ScPtPd2 (P4/mmm, tetragonal) / r²SCAN-L / volume: 16 Å³/atom
Ru3Rh2NiAl2 (P4/mmm, tetragonal) / PET-OMat-S (machine-learned potential) / elastic constant C44: 157.2 GPa / Poisson's ratio (Hill average): 0.276 / longitudinal speed of sound in a polycrystal: 6.200 km/s / transverse speed of sound in a polycrystal: 3.447 km/s / elastic Debye temperature: 481.2 K